Calculated properties

r2SCAN meta-GGA gives the (100) surface of HfNiGe2 [Pmn21] (3.9 Å film) a WF of 4.96 eV.

r2SCAN meta-GGA predicts that the Ru₃RhAl₄ (110) surface [P4/mmm] (slab thickness = 10.5 Å) has a WF of 4.78 eV.

HSE06 hybrid DFT gives the La₂Ni₂Ga (100) surface [Cmmm] (slab thickness = 9.8 Å) a WF of 2.93 eV.

HSE06 hybrid DFT predicts that the Sc₂Pd₃Sn₂ (112̄0) surface [R3m] (slab thickness = 11.3 Å) has a WF of 3.98 eV.

HSE06 hybrid DFT gives the (110) surface of HfZr3Au2 [P4mm] (6.9 Å film) a WF of 3.79 eV.

r2SCAN meta-GGA predicts that the CaMgPt₂Al (100) surface [I4̄m2] (slab thickness = 6.1 Å) (remark: doubtful) has a WF of 3.83 eV.

SOGGA predicts that the Ca₂Cu₃Zn (101̄0) surface [P6₃/mmc] (slab thickness = 13.8 Å) has a WF of 2.56 eV.

DFT (PBEsol) gives the RhO₂ (110) surface [Pa3̄] (slab thickness = 5.1 Å) a WF of 5.56 eV.